- CrB₃ (R-3m): PET-OMAD-S (machine-learned potential) VRH shear modulus G 162.7 GPa, isotropic Young's modulus in the Voigt–Reuss–Hill (VRH) scheme 403.9 GPa, C11 521.8 GPa, C12 229.3 GPa, C13 167.9 GPa, C33 292.0 GPa
- Hg₃S₂Se (Cmc2₁): DFT (r2SCAN) VRH shear modulus G 13.96 GPa, isotropic Young's modulus in the Voigt–Reuss–Hill (VRH) scheme 38.62 GPa, isotropic Poisson ratio (VRH) 0.383, longitudinal sound velocity vl (polycrystalline) 3.118 km s⁻¹, transverse sound velocity vt of the polycrystalline aggregate 1.357 km s⁻¹, elastic Debye temperature θD 151.7 K
- RhInBr₆ (C2): DFT (LDA) VRH shear modulus G 11.38 GPa, isotropic Young's modulus in the Voigt–Reuss–Hill (VRH) scheme 29.42 GPa, isotropic Poisson ratio (VRH) 0.293
- ZrNiCuAl (P-6m2): SevenNet-l3i5 (machine-learned potential) VRH shear modulus G 44.18 GPa, isotropic Young's modulus in the Voigt–Reuss–Hill (VRH) scheme 119.1 GPa, C11 189.5 GPa, C12 108.8 GPa, C13 95.50 GPa, C33 191.2 GPa
- TiTaWMo (Pmmm): PET-MAD-S 1.6 (machine-learned potential) VRH shear modulus G 47.35 GPa, isotropic Young's modulus in the Voigt–Reuss–Hill (VRH) scheme 130.6 GPa, isotropic Poisson ratio (VRH) 0.380, longitudinal sound velocity vl (polycrystalline) 4.360 km s⁻¹, transverse sound velocity vt of the polycrystalline aggregate 1.921 km s⁻¹, elastic Debye temperature θD 253.8 K
- CaZn₃O₄ (Amm2): SevenNet-0 (machine-learned potential) VRH shear modulus G 22.79 GPa, isotropic Young's modulus in the Voigt–Reuss–Hill (VRH) scheme 63.64 GPa, isotropic Poisson ratio (VRH) 0.396, longitudinal sound velocity vl (polycrystalline) 5.508 km s⁻¹, transverse sound velocity vt of the polycrystalline aggregate 2.282 km s⁻¹, elastic Debye temperature θD 317.2 K
- Cd₃HgSeTe₃ (R3m): Stillinger-Weber (force field) VRH shear modulus G 20.21 GPa, isotropic Young's modulus in the Voigt–Reuss–Hill (VRH) scheme 52.73 GPa, C11 74.23 GPa, C12 31.46 GPa, C13 29.09 GPa, C33 77.02 GPa
- Mo₄CuGa (I422): PET-OMat-S (machine-learned potential) VRH shear modulus G 55.01 GPa, isotropic Young's modulus in the Voigt–Reuss–Hill (VRH) scheme 150.0 GPa, C11 218.0 GPa, C12 171.1 GPa, C13 144.3 GPa, C33 297.6 GPa
- BaMg₂P₂ (I4/mmm): DFT (PBEsol) VRH shear modulus G 27.14 GPa, isotropic Young's modulus in the Voigt–Reuss–Hill (VRH) scheme 68.63 GPa, C11 115.2 GPa, C12 14.23 GPa, C13 27.13 GPa
- ordered Cs₀.₇₅Rb₀.₂₅Te (Pm): PET-OMAD-S (machine-learned potential) VRH shear modulus G 8.66 GPa, isotropic Young's modulus in the Voigt–Reuss–Hill (VRH) scheme 21.33 GPa, ω_max(Γ) of the simulation cell 167.3 cm^-1, ΔE_mix vs. Pbam CsTe and Pbam RbTe 3.505 meV atom⁻¹, isotropic Poisson ratio (VRH) 0.232, longitudinal sound velocity vl (polycrystalline) 2.231 km s⁻¹
- ordered Mg₀.₂Zn₀.₈O (I-4m2): MACE-MPA-0 (machine-learned potential) VRH shear modulus G 43.05 GPa, isotropic Young's modulus in the Voigt–Reuss–Hill (VRH) scheme 116.0 GPa, C11 204.1 GPa, C12 67.99 GPa, C13 111.8 GPa, C33 151.5 GPa
- Li3SbO4 (P-43n): DFT (PBEsol) VRH shear modulus G 20.87 GPa, isotropic Young's modulus in the Voigt–Reuss–Hill (VRH) scheme 56.16 GPa, C11 128.5 GPa, C12 26.63 GPa, C44 10.33 GPa, ω_max(Γ) of the simulation cell 716.0 cm^-1
- MgTiZnGa (Pmmm): PET-MAD-S 1.6 (machine-learned potential) VRH shear modulus G 55.37 GPa, isotropic Young's modulus in the Voigt–Reuss–Hill (VRH) scheme 136.2 GPa, isotropic Poisson ratio (VRH) 0.230, longitudinal sound velocity vl (polycrystalline) 5.435 km s⁻¹, transverse sound velocity vt of the polycrystalline aggregate 3.217 km s⁻¹, elastic Debye temperature θD 420.3 K
- ordered LiMg₀.₅Zn₀.₅ (Fm-3m): PET-OMAD-S (machine-learned potential) VRH shear modulus G 15.86 GPa, isotropic Young's modulus in the Voigt–Reuss–Hill (VRH) scheme 40.75 GPa, C11 37.36 GPa, C12 28.65 GPa, C44 34.70 GPa, isotropic Poisson ratio (VRH) 0.285
- TaMo2Cu6Al3 (Cmmm): EAM (force field) (remark: doubtful: it relaxed to a cell whose proportions differ from the given one's by over 8%) VRH shear modulus G 36.05 GPa, isotropic Young's modulus in the Voigt–Reuss–Hill (VRH) scheme 97.49 GPa, ω_max(Γ) of the simulation cell 269.4 cm^-1, isotropic Poisson ratio (VRH) 0.352, longitudinal sound velocity vl (polycrystalline) 4.415 km s⁻¹, transverse sound velocity vt of the polycrystalline aggregate 2.109 km s⁻¹
- BiSbNb₂O₈ (P-1): SevenNet-l3i5+D3(BJ) (machine-learned potential) VRH shear modulus G 40.39 GPa, isotropic Young's modulus in the Voigt–Reuss–Hill (VRH) scheme 101.5 GPa, ω_max(Γ) of the simulation cell 861.1 cm^-1, ΔE_mix vs. P-1 BiNbO₄ and P-1 SbNbO₄ -5.628 meV atom⁻¹, isotropic Poisson ratio (VRH) 0.256, longitudinal sound velocity vl (polycrystalline) 4.364 km s⁻¹
- FePdP (P4/nmm): SevenNet-l3i5 (machine-learned potential) VRH shear modulus G 57.01 GPa, isotropic Young's modulus in the Voigt–Reuss–Hill (VRH) scheme 157.6 GPa, C11 282.0 GPa, C12 163.5 GPa, C13 190.0 GPa, C33 397.5 GPa
- V₃Mo₃Ni₂ (R32): PET-OMat-S (machine-learned potential) VRH shear modulus G 86.68 GPa, isotropic Young's modulus in the Voigt–Reuss–Hill (VRH) scheme 229.4 GPa, ω_max(Γ) of the simulation cell 303.7 cm^-1, ΔE_mix vs. Pm-3n V₃Ni and Pm-3n Mo₃Ni -21.78 meV atom⁻¹, isotropic Poisson ratio (VRH) 0.324, longitudinal sound velocity vl (polycrystalline) 6.252 km s⁻¹
- InAl₂As₂Bi (P3m1): PBEsol+D3(BJ) VRH shear modulus G 26.79 GPa, isotropic Young's modulus in the Voigt–Reuss–Hill (VRH) scheme 69.92 GPa, C11 100.8 GPa, C12 43.42 GPa, C13 34.22 GPa, C33 111.8 GPa
- Sn7S5Se2 (R-3m): DFT (PBEsol) VRH shear modulus G 31.78 GPa, isotropic Young's modulus in the Voigt–Reuss–Hill (VRH) scheme 80.92 GPa, C11 100.5 GPa, C12 32.32 GPa, C13 46.55 GPa, C33 82.87 GPa
- AgInSTe (Cc): DFT (PBEsol) VRH shear modulus G 15.25 GPa, isotropic Young's modulus in the Voigt–Reuss–Hill (VRH) scheme 41.64 GPa, isotropic Poisson ratio (VRH) 0.365, longitudinal sound velocity vl (polycrystalline) 3.564 km s⁻¹, transverse sound velocity vt of the polycrystalline aggregate 1.641 km s⁻¹
- ScGaO₃ (Pcca): MACE-MPA-0+D3(BJ) (machine-learned potential) VRH shear modulus G 60.66 GPa, isotropic Young's modulus in the Voigt–Reuss–Hill (VRH) scheme 155.1 GPa, isotropic Poisson ratio (VRH) 0.279, longitudinal sound velocity vl (polycrystalline) 6.553 km s⁻¹, transverse sound velocity vt of the polycrystalline aggregate 3.630 km s⁻¹, elastic Debye temperature θD 529.8 K
- KGeP (P63mc): PET-OMAD-S (machine-learned potential) VRH shear modulus G 24.16 GPa, isotropic Young's modulus in the Voigt–Reuss–Hill (VRH) scheme 59.90 GPa, C11 74.58 GPa, C12 24.27 GPa, C13 21.60 GPa, C33 62.31 GPa
- Ca₃Mg₃Ag₂Au₄ (Cm): PET-OMat-S (machine-learned potential) VRH shear modulus G 18.86 GPa, isotropic Young's modulus in the Voigt–Reuss–Hill (VRH) scheme 48.84 GPa, ω_max(Γ) of the simulation cell 243.2 cm^-1, ΔE_mix vs. R-3m CaMgAu₂ and R-3m CaMgAg₂ -10.03 meV atom⁻¹, isotropic Poisson ratio (VRH) 0.295, longitudinal sound velocity vl (polycrystalline) 2.967 km s⁻¹
- TiNi2B2 (I4/mmm): SevenNet-l3i5 (machine-learned potential) VRH shear modulus G 94.62 GPa, isotropic Young's modulus in the Voigt–Reuss–Hill (VRH) scheme 246.3 GPa, C11 319.3 GPa, C12 164.5 GPa, C13 150.5 GPa, C33 294.2 GPa
- Ca₂GeTe₃ (P-3m1): DFT (PBEsol) VRH shear modulus G 28.00 GPa, isotropic Young's modulus in the Voigt–Reuss–Hill (VRH) scheme 69.51 GPa, C11 78.90 GPa, C12 20.47 GPa, C13 32.93 GPa
- NbW₃Ru₂C₃ (P3m1): PET-MAD-S 1.6 (machine-learned potential) VRH shear modulus G 80.34 GPa, isotropic Young's modulus in the Voigt–Reuss–Hill (VRH) scheme 219.1 GPa, C11 356.8 GPa, C12 230.7 GPa, C13 192.4 GPa, C33 478.3 GPa
- Ti₃VCN₃ (Pmm2): SevenNet-l3i5 (machine-learned potential) VRH shear modulus G 134.8 GPa, isotropic Young's modulus in the Voigt–Reuss–Hill (VRH) scheme 347.7 GPa, isotropic Poisson ratio (VRH) 0.290, longitudinal sound velocity vl (polycrystalline) 9.176 km s⁻¹, transverse sound velocity vt of the polycrystalline aggregate 4.990 km s⁻¹, elastic Debye temperature θD 781.6 K
- CdHg₂Zn₃S₆ (Pmm2): PET-OMat-S+D3(BJ) (machine-learned potential) VRH shear modulus G 22.11 GPa, isotropic Young's modulus in the Voigt–Reuss–Hill (VRH) scheme 59.62 GPa, isotropic Poisson ratio (VRH) 0.348, longitudinal sound velocity vl (polycrystalline) 4.126 km s⁻¹, transverse sound velocity vt of the polycrystalline aggregate 1.991 km s⁻¹, elastic Debye temperature θD 236.4 K
- TaNbPt₃ (Cmcm): DFT (PBEsol) VRH shear modulus G 113.8 GPa, isotropic Young's modulus in the Voigt–Reuss–Hill (VRH) scheme 297.8 GPa, isotropic Poisson ratio (VRH) 0.308, longitudinal sound velocity vl (polycrystalline) 4.757 km s⁻¹, transverse sound velocity vt of the polycrystalline aggregate 2.505 km s⁻¹, elastic Debye temperature θD 332.8 K
- KLi₂F₃ (Immm): SevenNet-l3i5 (machine-learned potential) VRH shear modulus G 23.51 GPa, isotropic Young's modulus in the Voigt–Reuss–Hill (VRH) scheme 59.80 GPa, isotropic Poisson ratio (VRH) 0.272, longitudinal sound velocity vl (polycrystalline) 5.497 km s⁻¹, transverse sound velocity vt of the polycrystalline aggregate 3.076 km s⁻¹, elastic Debye temperature θD 442.2 K
- SrAl₂TiO₆ (R-3): DFT (PBEsol) VRH shear modulus G 64.04 GPa, isotropic Young's modulus in the Voigt–Reuss–Hill (VRH) scheme 163.6 GPa, C11 302.3 GPa, C12 87.42 GPa, C13 41.49 GPa